Simulation summary

Task: estimate the G0W0+BSE result for monoclinic PbN₃Br (space group P2₁/m, no. 11).
Answer: median photon energy hν for optical transitions 5.690 eV

Task: estimate the GFN1-xTB (tight binding) result for rhombohedral Ga₄Al₃NAs₆ (space group R3m, no. 160).
Answer: average volume per atom 21.4 Å^3/atom